compound, symmetry, theory, result
Ag1 Cu2 P1 S4, No. 121, r2SCAN shifted to the HSE06 gap, theoretical onset above band gap 0.06 eV; onset of direct absorption at 10 per μm 3.06 eV; direct absorption at 589 nm 0.00 per μm; efficiency of an ideal solar cell 0.5 μm thick by direct absorption 10.4 %
Al6 Cu1 La1, No. 123, r²SCAN, resistivity times mean free path along worst axis 31.0 ×10⁻¹⁶ Ω m²